Calculated properties

According to HSE06 ΔSCF on r2SCAN+rVV10 geometries, an O atom (bonded to C, and to Hf of the surface; one of 2 alike) of intact adsorbed CO2 on clean monoclinic HfO₂(1̄11) surface (coverage 0.76 per nm²) (remark: its lab check passed, but had no case like this) has an O 1s binding energy (referenced to the vacuum level of the adsorbate-free surface, calibrated to one measured line) of 536.73 eV and a ΔEB(O 1s) relative to the substrate line of 1.25 eV.
At the HSE06 ΔSCF on r2SCAN+rVV10 geometries level, a surface O atom (bonded to Si, and to Al of the adsorbate; 2.1 Å below the adsorbate-free surface's top heavy atom) beside reacted AlMe2Cl (split into CH3AlCl (on O) and CH3 (on Si)) on non-crystalline SiO₂ carrying 4.1 fluorine atoms per nm² of surface (coverage 0.69 per nm²) (remark: its lab check passed, but had no case like this; one small patch, and a learned potential made the glass; the surface is metastable, as it has a lower form; other products may be lower) shows an O 1s binding energy (referenced to the vacuum level of the adsorbate-free surface, calibrated to one measured line) of 537.35 eV and a ΔEB(O 1s) relative to the substrate line of -1.45 eV.
According to r2SCAN ΔSCF on r2SCAN+rVV10 geometries, an O atom (in C2H4O; bonded to C, and to Si of the surface) of reacted MeCHO (inserted into a surface Si-Si bond) on Cl/Si(100)-(2×1) (1 ML, one Cl per dimer atom) (coverage 0.85 per nm²) (remark: other products may be lower) has an O 1s binding energy (referenced to the vacuum level of the adsorbate-free surface, calibrated to one measured line) of 537.18 eV.
At the r2SCAN ΔSCF on r2SCAN+rVV10 geometries level, an O atom (bonded to H and C) of intact adsorbed HCOOH on bare Ir(111) (coverage 0.98 per nm²) shows an O 1s core-level binding energy relative to EF (calibrated against one experimental peak) of 533.23 eV.
According to r2SCAN ΔSCF on r2SCAN+rVV10 geometries, a surface O atom (bonded to 3 Al; 1.3 Å below the surface's top heavy atom; one of 8 alike) of bare amorphous Al2O3 (remark: one small patch, and a learned potential made the glass) has an O 1s XPS binding energy on the vacuum scale with single-line experimental calibration of 537.56 eV, a ΔEB(O 1s) relative to the substrate line of 0.69 eV, an initial-state O 1s chemical shift referenced to the substrate signal of 0.37 eV and a core-hole screening contribution to the O 1s BE shift relative to the substrate signal of 0.32 eV.
At the r2SCAN ΔSCF on r2SCAN+rVV10 geometries level, an O atom (in CHO2; bonded to C, and to 2 Mo of the surface) of reacted HCOOH (split into CHO2 (on Mo) and H (on O)) on Mo(110), with half a layer of O in threefold hollows (2×1) (coverage 0.89 per nm²) (remark: other products may be lower) shows an O 1s core-level binding energy relative to EF (calibrated against one experimental peak) of 532.14 eV.
According to RPBE ΔSCF on r2SCAN+rVV10 geometries, a surface O atom (bonded to 2 Ru, and to Si of the adsorbate; 0.6 Å above the adsorbate-free surface's top heavy atom) beside reacted SiCl4 (split into Cl2Si (on O and Ru) and 2 × Cl (on Ru)) on (2×2)-O/Ru(0001) (0.25 ML, hcp hollow) (coverage 0.99 per nm²) (remark: its lab check passed, but had no case like this; other products may be lower) has an O 1s core-level binding energy relative to EF (calibrated against one experimental peak) of 529.94 eV.
At the PBEsol ΔSCF on r2SCAN+rVV10 geometries level, a surface O atom (bonded to Zr, and to Zr of the adsorbate; 0.6 Å above the adsorbate-free surface's top heavy atom) beside the adsorbed product of the step (O)2Zr(NMe2)2* + H2O → (O)2Zr(NMe2)(OH)* + HNMe2 (earlier: Zr(NMe2)4 binds at O-H and loses NMe2 as HNMe2, then the grafted group loses NMe2 as HNMe2 to another O-H) on hydroxylated (1̄11) face of monoclinic-phase ZrO₂ bearing 4.5 bridging OH groups per square nanometer (coverage 0.75 per nm²) (remark: its lab check passed, but had no case like this; the product may have lower forms) shows an O 1s binding energy (referenced to the vacuum level of the adsorbate-free surface, calibrated to one measured line) of 534.01 eV and a ΔEB(O 1s) relative to the substrate line of -0.82 eV.
At the r2SCAN ΔSCF on r2SCAN+rVV10 geometries level, a surface O atom (bonded to H and 2 Ga; donating an H bond to O; 0.3 Å below the adsorbate-free surface's top heavy atom) beside reacted H2O2 (split into HO2 (on Zn) and H (on O)) on pristine am-InGaZnO₄ surface (coverage 0.86 per nm²) (remark: its lab check passed, but had no case like this; one small patch, and a learned potential made the glass; other products may be lower) shows an O 1s binding energy (referenced to the vacuum level of the adsorbate-free surface, calibrated to one measured line) of 538.44 eV, a ΔEB(O 1s) relative to the substrate line of 2.40 eV, an initial-state O 1s chemical shift referenced to the substrate signal of 1.52 eV and a core-hole screening contribution to the O 1s BE shift relative to the substrate signal of 0.88 eV.
According to r2SCAN ΔSCF on r2SCAN+rVV10 geometries, an O atom (in a molecule with no bond to the surface; bonded to H and C; donating an H bond to N) of intact adsorbed acetic acid on β-Si₃N₄ (0001) facet functionalized with NH₂ at 6.0/nm² and NH at 6.0/nm² (coverage 0.67 per nm²) (remark: its lab check passed, but had no case like this) has an O 1s binding energy (referenced to the vacuum level of the adsorbate-free surface, calibrated to one measured line) of 536.78 eV.